{"compound": "polar orthorhombic ZrO2 (space group 29) with cation-site Sc at 6.25% and compensating O vacancies on 1.56% of the O sublattice", "system": "(001)-oriented film at +3% biaxial strain, single Zr30Sc2O63 special quasirandom structure, lowest unconstrained polarization-switching path found for 32 formula units", "method": "DFT (PBEsol)", "remark": "not checked against measurements; the path passes a structure below both polar states; its saddle is one of uniform reversal", "polarization switching barrier [meV per formula unit]": 5.2}
{"compound": "amorphous In-Ga-Zn oxide (In:Ga:Zn = 2:1:1)", "system": "O atom (bonded to 3 In at 2.02 to 2.11 Å), defect-free, quenched sample 7", "method": "r2SCAN with semicore states", "remark": "such values missed their lab check; a learned potential made the glass", "¹⁷O NMR quadrupolar coupling parameter C_Q [MHz]": 4.99}
{"compound": "CsCl-type MgAg", "system": "r2SCAN-relaxed structure", "method": "r2SCAN + Boltzmann transport with a constant relaxation time", "remark": "this method missed its lab check on Hall coefficients for a constant mean free path", "ordinary RH at 295 K (low-field limit, negative if electron-like) [×10⁻¹⁰ m³/C]": -0.031}
{"compound": "bixbyite In2O3", "space_group": "Ia-3", "system": "interstitial Pt (Pt_i) diffusion, path: the lowest for long-range travel, charge +2", "method": "HSE06 hybrid DFT", "remark": "depends on the cell's size; not checked against measurements", "lowest principal value of the elastic dipole difference, saddle point minus orientation-averaged ground state (positive = expansive) [eV]": -0.5, "middle principal value of the elastic dipole difference between the transition state and the orientational average of the ground state, positive for expansion [eV]": 12.2, "highest principal value of the activation elastic dipole tensor (saddle point minus orientation-averaged ground state, positive for expansion) [eV]": 15.4}
{"compound": "wurtzite AlN", "space_group": "P6_3mc", "system": "interstitial Au (Au_i) diffusion, path: the lowest for long-range travel within one plane, charge -1", "method": "DFT (PBEsol)", "remark": "not checked against measurements", "migration energy barrier [eV]": 0.49}
{"compound": "the reaction Al(C2H5)2* + CuI* → Al(C2H5)2I* + Cu* on Al-terminated θ-CuAl2(001)", "method": "harmonic transition-state theory on r2SCAN+rVV10//rev-vdW-DF2", "remark": "the same calculation in rev-vdW-DF2 missed its lab check on barriers; the surface itself rearranges", "log₁₀(k_−1/s⁻¹), reverse step, per site with θ = 1 for each reacting adsorbate, T = 300 °C": 5.3}
{"compound": "α-cristobalite SiO2(101) with 4.9 Si-CH3 per nm²", "system": "recoil ejection of CH3 from the surface, kick along the outward normal to the group CH3 as a whole, which has 1 C-Si bond to the surface and whose C lies 0.70 Å below the highest atom, 1.63 nm² cell at 0 K", "method": "r2SCAN meta-GGA", "initial length of the C–Si bond to the surface [Å]": 1.84, "mean C-H bond length within the group (before the kick) [Å]": 1.09, "net charge of the group from Bader analysis before the impulse [e]": -0.68, "initial Bader charge of the C recoil atom [e]": -0.81, "average QTAIM charge of the Si atoms directly bonded to it before the impulse [e]": 3.12}
{"compound": "substitutional In impurity at a lattice site 4.3 Å beneath the (111) surface of Rh", "method": "rev-vdW-DF2", "height of In relative to the top atomic plane of the clean surface [Å]": -4.31, "In offset from the lattice site [Å]": 0.02, "nearest-neighbor In–Rh distance [Å]": 2.72, "In Bader charge [e]": 0.72, "maximum displacement of the host atoms [Å]": 0.11}
{"compound": "Ge–O bond cleavage in GeCl2(OH)-OGeH3 (a cluster model of GeO2) by HF in aqueous solution", "system": "associative pathway, 3 additional explicit waters, etchant concentration 1 mol/L", "method": "LC-ωPBE-D3(BJ)/SMD//B3LYP-D4", "remark": "this method missed its lab check; the vibrations don't confirm a saddle", "relative Gibbs energy of TS3 (Ge-O scission, 25 °C, separated reactants = 0) [kJ mol⁻¹]": 42.5}
{"compound": "a-InZnO (In:Zn = 1:5)", "system": "In atom (neighbours O at 2.06, 2.08, 2.10, 2.16 and 2.18 Å; nearest metal Zn at 2.90 Å; 2.93 Å from the defect) at an O vacancy (charge +2; the missing O was bonded to 3 In; nearest metals In at 2.1 Å, In at 2.3 Å, In at 2.9 Å, Zn at 2.9 Å and Zn at 3.1 Å)", "method": "r2SCAN meta-GGA", "remark": "not checked against measurements; a learned potential made the glass; includes a lasting rearrangement of the glass; without the cell's charged background, about 0.2 eV higher per unit of positive charge; with the core hole its sign may differ", "initial-state In 1s core-level binding energy shift relative to the In average in the defect-free film [eV]": -0.50, "initial-state ΔBE(In 1s) vs. the same atom without the defect [eV]": -0.62}
{"compound": "wz-AlN with In on 8.33% of all cation sites, ordered into alternate cation layers along c", "system": "supercell of Al44In4N48, σij = 0 for all components", "method": "r2SCAN+rVV10", "density [g/cm3]": 3.734, "effective frequency of polar phonons polarised perpendicular to c [cm⁻¹]": 654, "c-axis effective polar phonon wavenumber [cm⁻¹]": 604}
{"compound": "CHNH2 adsorbed on Mo(111)", "method": "optB88-vdW//rev-vdW-DF2", "remark": "the same calculation in rev-vdW-DF2 missed its lab check", "formation energy taking CH4(g), NH3(g) and H2(g) as reference states [eV]": 0.63}
{"compound": "C at a Σ = 13 (431)[-111] symmetric tilt GB in face-centred cubic Cu", "system": "solute coverage of one atom per 0.98 nm²", "method": "r2SCAN meta-GGA", "remark": "this method missed its lab check", "ΔE_seg for the lowest-energy segregation site, bulk Cu interstitial reference (negative = attractive) [eV]": -0.85}
{"compound": "Si", "space_group": "Fd-3m", "system": "fully relaxed (111)[-1-12] shear deformation", "method": "RPBE", "remark": "not checked against measurements; in r2SCAN an instability sets in before the peak", "engineering shear strain at peak shear stress [%]": 22.8}
{"compound": "amorphous Ta2O5 with 4.7 OH per nm²", "system": "reaction C5H13O2Si* + H* → C3H8 + C2H6O2Si* at a full inhibitor layer of trimethoxy(propyl)silane (bound by Si(nPr)(OMe)3 + H* → SiC5H13O2* + CH4O; 1.6 per nm²), 1.27 nm² cell", "method": "r2SCAN+rVV10", "remark": "one patch of a glass that a learned potential made; the slab has a lower form", "H–C separation at the saddle point for the bond that forms [Å]": 1.29, "Si–C separation at the saddle point for the bond that breaks [Å]": 2.03, "O–H separation at the saddle point for the bond that breaks [Å]": 1.43, "minimum possible magnitude of the transition state's imaginary frequency [cm⁻¹]": 1037}
{"compound": "aqueous cleavage of the Si-C bond of Si(OH)3-C2H5 (a cluster model of a low-k film, as made or after a plasma) by water", "system": "microsolvated by 3 additional waters, in pure water, direct adduct-free channel, not the lowest channel located", "method": "ωB97M-V/C-PCM//B3LYP-D4", "remark": "this method missed its lab check", "effective activation Gibbs energy at 25 °C (maximum rise above the lowest preceding minimum, reactants included) [kJ mol⁻¹]": 211.7}
{"compound": "reaction Ru(PhEt)(chd)* → Ru(PhEt)* + chd* on Ru(10-15)", "system": "PhEt: ethylbenzene, chd: 1,3-cyclohexadiene", "method": "optB88-vdW//rev-vdW-DF2", "remark": "the same calculation in rev-vdW-DF2 missed its lab check; a bond is so stretched that an adsorbate may be little more than its pieces", "forward barrier Ea,fwd, referenced to the adsorbed reactant [eV]": 0.54}
{"compound": "homogeneous gas-phase silylation step Ga(CH3)3 + SiH4 → Ga(SiH3)(CH3)2 + CH4", "method": "ωB97M-V//ωB97X-D3(BJ)", "remark": "not checked against measurements", "enthalpy barrier at 298 K with respect to the free reactants on the singlet potential energy surface [kJ mol⁻¹]": 149.9}
{"compound": "a-InZnO (In:Zn = 1:3)", "system": "O atom (neighbours Zn at 1.95 Å (which has 4 O), Zn at 2.13 Å (4 O), In at 2.18 Å (5 O), In at 2.30 Å (6 O); 2.21 Å from the defect) at an O vacancy (charge +2; the missing O was bonded to 1 In and 4 Zn; nearest metals Zn at 2.0 Å, Zn at 2.0 Å, In at 2.3 Å, Zn at 2.8 Å and Zn at 2.9 Å)", "method": "LAK with a full core hole on r2SCAN geometries", "remark": "such values missed their lab check; a learned potential made the glass", "chemical shift of the O K absorption edge onset vs. the same atom with the defect absent [eV]": 0.15, "O K-edge XAS centroid shift vs. the same atom in the defect-free structure [eV]": 0.05}
{"compound": "the aqueous cleavage of the Si-O bond of SiF3-OB(OH)2 (a cluster model of borosilicate glass) by water", "system": "3 further explicit waters, in pure water, associative path", "method": "ωB97M-V/SMD//B3LYP-D4", "remark": "this method missed its lab check", "effective activation Gibbs energy at 25 °C (maximum rise above the lowest preceding minimum, reactants included) [kJ mol⁻¹]": 28.6, "log10 of the reaction rate per bond in 1/s from the Eyring equation for pure water at 25 °C": 7.8}
{"compound": "gas-phase reaction Ge(NH2)2(NMe2)2 → Ge(NH2)2(NMe2) + NMe2", "method": "a collision-limit estimate on CCSD(T)//PBE0-D3(BJ)", "remark": "not checked against measurements", "log10 of the upper limit to the high-pressure-limit rate constant (s⁻¹) at 200 °C": -14.7, "log10 of the upper limit to the high-pressure-limit rate constant (s⁻¹) at 300 °C": -8.5, "log10 of the upper limit to the high-pressure-limit rate constant (s⁻¹) at 400 °C": -4.2}
{"compound": "MgO", "space_group": "Fm-3m", "system": "F on O's site next to interstitial H, charge 0, atom: O with 6 Mg at 2.03 to 2.16 Å, 2.3 Å from the defect", "method": "r2SCAN ΔSCF", "remark": "such values missed their lab check", "O 1s binding energy shift with respect to the pristine bulk [eV]": -0.33, "O 1s initial-state CLS vs. defect-free bulk [eV]": -0.29, "final-state contribution to the O 1s core-level shift relative to the perfect crystal [eV]": -0.04}
{"compound": "the gas-phase dissociation Ru(allyl)Br(CO)3⁺ → RuBr(CO)3⁺ + allyl", "method": "ωB97M-V//ωB97X-D3(BJ)", "remark": "not checked against measurements", "D(0 K) [eV]": 2.28}
{"compound": "α-AlF3", "space_group": "R-3c", "system": "W_Al", "method": "r2SCAN meta-GGA", "closest tungsten–fluorine distance, charge state +3 [Å]": 1.83, "off-centre displacement of the W atom at charge +3 [Å]": 0.02, "closest tungsten–fluorine distance, charge state +2 [Å]": 1.88, "off-centre displacement of the W atom at charge +2 [Å]": 0.00, "closest tungsten–fluorine distance, charge state +1 [Å]": 1.95, "off-centre displacement of the W atom at charge +1 [Å]": 0.00}